DFT results

Crystal & System & Theory & Remark & Harmonic wavenumber [cm-1] \\
\hline
Q³ α-cristobalite SiO$_{2}$(101) surface (4.9 SiOH nm⁻²) & loss peak (mostly the O-H stretch of OH bonded to In) in the infrared difference spectrum (after less before, reacting groups only, field normal to the surface, 20 cm-1 line width) of the step In-O-H* + HfCl4 → In-O-HfCl3* + HCl (earlier: InMe3 binds at O-H and loses Me as CH4, then H2O replaces the grafted group's Me with OH, releasing CH4 (twice)), 1.6 nm² supercell & r2SCAN+rVV10 & such values missed their lab check in r2SCAN+rVV10; the product may have lower forms & 3802 \\